Simulation summary

1. ZnTe [F-43m]: BEEF-vdW longitudinal speed of sound 3.57 km/s, transverse speed of sound 1.99 km/s, Debye temperature 210 K; vs experiment: longitudinal speed of sound 3.8 km/s (298 K), Debye temperature 223 K